Computed values

Calculations on thermal ALD of Mo on Mo(321) from MoO2Br2, then N2H4 (doses: 10 Pa for 2 s then 100 Pa for 10 s, with 5 s purges) with a mean-field microkinetic model on rev-vdW-DF2 (worse than guessing on published processes) (remark: this model missed its lab check; every site acts as a step edge in the model; saturation is unsure, as dense layers rebuild the surface; no growth of Mo, with solid MoO2 favoured; that may be false, as this functional puts deposition too far uphill) yield a net Mo gain per ALD cycle at a substrate temperature of 300 °C of 0.00 atoms/nm² and a net Mo gain per ALD cycle at a substrate temperature of 400 °C of 0.00 atoms/nm².